Task: estimate the r²SCAN+rVV10 result for WMoTe3Se (P3m1).
Answer: vibrational free energy (50 K) 30 meV/atom, vibrational free energy (100 K) 26 meV/atom, vibrational free energy (200 K) 6 meV/atom, vibrational free energy (298 K) -25 meV/atom, vibrational free energy (600 K) -162 meV/atom and vibrational free energy (1000 K) -404 meV/atom

Task: estimate the DFT (r2SCAN) result for Cu<sub>2</sub>MgSiSe<sub>2</sub>S<sub>2</sub> (#42).
Answer: vibrational free energy (50 K) 39 meV/atom, vibrational free energy (100 K) 35 meV/atom, vibrational free energy (200 K) 18 meV/atom, vibrational free energy (298 K) -9 meV/atom, vibrational free energy (600 K) -133 meV/atom and vibrational free energy (1000 K) -357 meV/atom

Task: estimate the r²SCAN+U result for the lutetium molybdenum oxide LuMoO<sub>4</sub> (#15).
Answer: vibrational free energy (50 K) 67 meV/atom, vibrational free energy (100 K) 66 meV/atom, vibrational free energy (200 K) 57 meV/atom, vibrational free energy (298 K) 40 meV/atom, vibrational free energy (600 K) -47 meV/atom and vibrational free energy (1000 K) -216 meV/atom

Q: What does r²SCAN+rVV10 give for Ba<sub>3</sub>AlS<sub>4</sub>Cl (#62)?
A: The vibrational free energy (50 K) is 32 meV/atom, the vibrational free energy (100 K) is 27 meV/atom, the vibrational free energy (200 K) is 6 meV/atom, the vibrational free energy (298 K) is -26 meV/atom, the vibrational free energy (600 K) is -167 meV/atom and the vibrational free energy (1000 K) is -412 meV/atom.

Task: estimate the DFT (r2SCAN) result for KCuZrS3 (Cmcm).
Answer: vibrational free energy (50 K) 34 meV/atom, vibrational free energy (100 K) 31 meV/atom, vibrational free energy (200 K) 13 meV/atom, vibrational free energy (298 K) -15 meV/atom, vibrational free energy (600 K) -144 meV/atom and vibrational free energy (1000 K) -373 meV/atom

Task: estimate the r²SCAN+U result for the lanthanum aluminum vanadium oxide La<sub>2</sub>AlVO<sub>6</sub> (#14).
Answer: vibrational free energy (50 K) 65 meV/atom, vibrational free energy (100 K) 63 meV/atom, vibrational free energy (200 K) 54 meV/atom, vibrational free energy (298 K) 38 meV/atom, vibrational free energy (600 K) -49 meV/atom and vibrational free energy (1000 K) -220 meV/atom

Q: What does DFT (r2SCAN) give for FeRuTe4 (P2/m)?
A: The vibrational free energy (50 K) is 31 meV/atom, the vibrational free energy (100 K) is 28 meV/atom, the vibrational free energy (200 K) is 10 meV/atom, the vibrational free energy (298 K) is -18 meV/atom, the vibrational free energy (600 K) is -149 meV/atom and the vibrational free energy (1000 K) is -381 meV/atom.

Task: estimate the r²SCAN+rVV10 result for Cs<sub>2</sub>PoI<sub>6</sub> (#225).
Answer: vibrational free energy (50 K) 7 meV/atom, vibrational free energy (100 K) -7 meV/atom, vibrational free energy (200 K) -51 meV/atom, vibrational free energy (298 K) -107 meV/atom, vibrational free energy (600 K) -325 meV/atom and vibrational free energy (1000 K) -673 meV/atom

Task: estimate the r²SCAN+U result for the strontium iron oxide SrFe<sub>2</sub>O<sub>4</sub> (#11).
Answer: vibrational free energy (50 K) 60 meV/atom, vibrational free energy (100 K) 59 meV/atom, vibrational free energy (200 K) 50 meV/atom, vibrational free energy (298 K) 34 meV/atom, vibrational free energy (600 K) -54 meV/atom and vibrational free energy (1000 K) -227 meV/atom

Q: What does r²SCAN+rVV10 give for Sr<sub>5</sub>Bi<sub>3</sub> intermetallic (#193)?
A: The vibrational free energy (50 K) is 14 meV/atom, the vibrational free energy (100 K) is 5 meV/atom, the vibrational free energy (200 K) is -29 meV/atom, the vibrational free energy (298 K) is -75 meV/atom, the vibrational free energy (600 K) is -261 meV/atom and the vibrational free energy (1000 K) is -567 meV/atom.

Task: estimate the r²SCAN+rVV10 result for BiTe2 (C2/m).
Answer: vibrational free energy (50 K) 13 meV/atom, vibrational free energy (100 K) 4 meV/atom, vibrational free energy (200 K) -32 meV/atom, vibrational free energy (298 K) -79 meV/atom, vibrational free energy (600 K) -268 meV/atom and vibrational free energy (1000 K) -579 meV/atom

Q: What does DFT (r2SCAN) give for K<sub>2</sub>Pt(CN)<sub>4</sub> (#56)?
A: The vibrational free energy (50 K) is 89 meV/atom, the vibrational free energy (100 K) is 85 meV/atom, the vibrational free energy (200 K) is 70 meV/atom, the vibrational free energy (298 K) is 46 meV/atom, the vibrational free energy (600 K) is -62 meV/atom and the vibrational free energy (1000 K) is -257 meV/atom.

Q: What does DFT (r2SCAN) give for LaYO<sub>2</sub>Te (#107)?
A: The vibrational free energy (50 K) is 43 meV/atom, the vibrational free energy (100 K) is 39 meV/atom, the vibrational free energy (200 K) is 23 meV/atom, the vibrational free energy (298 K) is -4 meV/atom, the vibrational free energy (600 K) is -124 meV/atom and the vibrational free energy (1000 K) is -342 meV/atom.

Task: estimate the r²SCAN+U result for NiMn2O4 (Imma).
Answer: vibrational free energy (50 K) 68 meV/atom, vibrational free energy (100 K) 67 meV/atom, vibrational free energy (200 K) 60 meV/atom, vibrational free energy (298 K) 46 meV/atom, vibrational free energy (600 K) -32 meV/atom and vibrational free energy (1000 K) -192 meV/atom

Q: What does DFT (r2SCAN) give for ScPtIn intermetallic (#189)?
A: The vibrational free energy (50 K) is 23 meV/atom, the vibrational free energy (100 K) is 18 meV/atom, the vibrational free energy (200 K) is -7 meV/atom, the vibrational free energy (298 K) is -42 meV/atom, the vibrational free energy (600 K) is -196 meV/atom and the vibrational free energy (1000 K) is -459 meV/atom.

Q: What does DFT (r2SCAN) give for the calcium gallium sulfide CaGa<sub>2</sub>S<sub>4</sub> (#66)?
A: The vibrational free energy (50 K) is 40 meV/atom, the vibrational free energy (100 K) is 37 meV/atom, the vibrational free energy (200 K) is 21 meV/atom, the vibrational free energy (298 K) is -4 meV/atom, the vibrational free energy (600 K) is -124 meV/atom and the vibrational free energy (1000 K) is -341 meV/atom.

Task: estimate the r²SCAN+U result for Mn7F16 (R-3).
Answer: vibrational free energy (50 K) 47 meV/atom, vibrational free energy (100 K) 45 meV/atom, vibrational free energy (200 K) 32 meV/atom, vibrational free energy (298 K) 10 meV/atom, vibrational free energy (600 K) -98 meV/atom and vibrational free energy (1000 K) -298 meV/atom

Q: What does DFT (r2SCAN) give for Sc<sub>2</sub>(HPO<sub>3</sub>)<sub>3</sub> (#176)?
A: The vibrational free energy (50 K) is 120 meV/atom, the vibrational free energy (100 K) is 119 meV/atom, the vibrational free energy (200 K) is 111 meV/atom, the vibrational free energy (298 K) is 98 meV/atom, the vibrational free energy (600 K) is 29 meV/atom and the vibrational free energy (1000 K) is -110 meV/atom.

Task: estimate the DFT (r2SCAN) result for Pt<sub>2</sub>In<sub>3</sub> intermetallic (#164).
Answer: vibrational free energy (50 K) 19 meV/atom, vibrational free energy (100 K) 12 meV/atom, vibrational free energy (200 K) -16 meV/atom, vibrational free energy (298 K) -55 meV/atom, vibrational free energy (600 K) -221 meV/atom and vibrational free energy (1000 K) -501 meV/atom

Task: estimate the DFT (r2SCAN) result for NaPr2(SO4)2F3 (C2/c).
Answer: vibrational free energy (50 K) 78 meV/atom, vibrational free energy (100 K) 77 meV/atom, vibrational free energy (200 K) 66 meV/atom, vibrational free energy (298 K) 49 meV/atom, vibrational free energy (600 K) -39 meV/atom and vibrational free energy (1000 K) -208 meV/atom

Q: What does r²SCAN+rVV10 give for the francium zinc iodide FrZnI<sub>3</sub> (#36)?
A: The vibrational free energy (50 K) is 11 meV/atom, the vibrational free energy (100 K) is -2 meV/atom, the vibrational free energy (200 K) is -42 meV/atom, the vibrational free energy (298 K) is -94 meV/atom, the vibrational free energy (600 K) is -299 meV/atom and the vibrational free energy (1000 K) is -631 meV/atom.

Task: estimate the r²SCAN+rVV10 result for NbO2I (Pnma).
Answer: vibrational free energy (50 K) 56 meV/atom, vibrational free energy (100 K) 53 meV/atom, vibrational free energy (200 K) 39 meV/atom, vibrational free energy (298 K) 16 meV/atom, vibrational free energy (600 K) -91 meV/atom and vibrational free energy (1000 K) -289 meV/atom

Q: What does r²SCAN+U give for Mn2Sc2O7 (Fd-3m)?
A: The vibrational free energy (50 K) is 74 meV/atom, the vibrational free energy (100 K) is 74 meV/atom, the vibrational free energy (200 K) is 67 meV/atom, the vibrational free energy (298 K) is 54 meV/atom, the vibrational free energy (600 K) is -21 meV/atom and the vibrational free energy (1000 K) is -176 meV/atom.

Q: What does DFT (r2SCAN) give for Tl2Te3O7 (P-1)?
A: The vibrational free energy (50 K) is 50 meV/atom, the vibrational free energy (100 K) is 46 meV/atom, the vibrational free energy (200 K) is 27 meV/atom, the vibrational free energy (298 K) is -1 meV/atom, the vibrational free energy (600 K) is -124 meV/atom and the vibrational free energy (1000 K) is -343 meV/atom.

Q: What does DFT (r2SCAN) give for the lanthanum tin oxide La<sub>2</sub>Sn<sub>2</sub>O<sub>7</sub> (#227)?
A: The vibrational free energy (50 K) is 60 meV/atom, the vibrational free energy (100 K) is 58 meV/atom, the vibrational free energy (200 K) is 48 meV/atom, the vibrational free energy (298 K) is 31 meV/atom, the vibrational free energy (600 K) is -62 meV/atom and the vibrational free energy (1000 K) is -240 meV/atom.

Q: What does DFT (r2SCAN) give for Cu3Au-type TiPt<sub>3</sub>?
A: The vibrational free energy (50 K) is 25 meV/atom, the vibrational free energy (100 K) is 21 meV/atom, the vibrational free energy (200 K) is -1 meV/atom, the vibrational free energy (298 K) is -35 meV/atom, the vibrational free energy (600 K) is -181 meV/atom and the vibrational free energy (1000 K) is -434 meV/atom.

Task: estimate the DFT (r2SCAN) result for sillimanite (Al<sub>2</sub>SiO<sub>5</sub>).
Answer: vibrational free energy (50 K) 98 meV/atom, vibrational free energy (100 K) 97 meV/atom, vibrational free energy (200 K) 93 meV/atom, vibrational free energy (298 K) 83 meV/atom, vibrational free energy (600 K) 24 meV/atom and vibrational free energy (1000 K) -105 meV/atom

Q: What does r²SCAN+rVV10 give for GeI<sub>2</sub> (#186)?
A: The vibrational free energy (50 K) is 13 meV/atom, the vibrational free energy (100 K) is 3 meV/atom, the vibrational free energy (200 K) is -32 meV/atom, the vibrational free energy (298 K) is -79 meV/atom, the vibrational free energy (600 K) is -267 meV/atom and the vibrational free energy (1000 K) is -578 meV/atom.

Task: estimate the r²SCAN+U result for V<sub>2</sub>O<sub>3</sub>F (#38).
Answer: vibrational free energy (50 K) 70 meV/atom, vibrational free energy (100 K) 69 meV/atom, vibrational free energy (200 K) 63 meV/atom, vibrational free energy (298 K) 50 meV/atom, vibrational free energy (600 K) -26 meV/atom and vibrational free energy (1000 K) -183 meV/atom

Q: What does DFT (r2SCAN) give for K2TiF6 (P-3m1)?
A: The vibrational free energy (50 K) is 46 meV/atom, the vibrational free energy (100 K) is 43 meV/atom, the vibrational free energy (200 K) is 27 meV/atom, the vibrational free energy (298 K) is 2 meV/atom, the vibrational free energy (600 K) is -115 meV/atom and the vibrational free energy (1000 K) is -327 meV/atom.

Q: What does r²SCAN+U give for the barium iron titanium oxide Ba<sub>3</sub>Fe<sub>2</sub>TiO<sub>9</sub> (#186)?
A: The vibrational free energy (50 K) is 57 meV/atom, the vibrational free energy (100 K) is 55 meV/atom, the vibrational free energy (200 K) is 44 meV/atom, the vibrational free energy (298 K) is 26 meV/atom, the vibrational free energy (600 K) is -70 meV/atom and the vibrational free energy (1000 K) is -253 meV/atom.

Task: estimate the DFT (r2SCAN) result for FeSi2 (P4/mmm).
Answer: vibrational free energy (50 K) 56 meV/atom, vibrational free energy (100 K) 56 meV/atom, vibrational free energy (200 K) 48 meV/atom, vibrational free energy (298 K) 32 meV/atom, vibrational free energy (600 K) -55 meV/atom and vibrational free energy (1000 K) -228 meV/atom